Calculated properties

r2SCAN ΔSCF predicts that a Ga atom (with a share of the trapped electrons; neighbours O at 1.89, 1.93 and 1.94 Å; nearest metal Zn at 2.36 Å; 2.61 Å from the defect) at interstitial H (charge -1; as a hydroxyl; nearest metals Zn at 2.4 Å, Ga at 2.4 Å, Ga at 2.6 Å, Ga at 2.8 Å and Zn at 3.1 Å) in a-InGaZnO (In:Ga:Zn = 1:3:6) (remark: not checked against measurements; a learned potential made the glass; metals trap two of the electrons, and in HSE06 such forms are almost never as stable as charge +1; without the cell's charged background, about 0.2 eV higher per unit of positive charge) has a XPS chemical shift ΔEb of the Ga 2p level relative to its mean in the defect-free film of -0.57 eV.

LAK ΔSCF on r2SCAN geometries gives a Ga atom (with a share of the trapped electrons; neighbours O at 1.86, 1.90, 1.91 and 2.10 Å; nearest metal In at 2.74 Å; 1.76 Å from the defect) at an O vacancy (charge 0; the missing O was bonded to 1 In and 2 Ga; nearest metals Ga at 1.8 Å, In at 1.8 Å, Ga at 2.8 Å, Ga at 3.3 Å and Zn at 3.3 Å) in amorphous In-Ga-Zn oxide (In:Ga:Zn = 1:3:2) (remark: not checked against measurements; a learned potential made the glass) a XPS chemical shift ΔEb of the Ga 2p level relative to its mean in the defect-free film of -0.66 eV.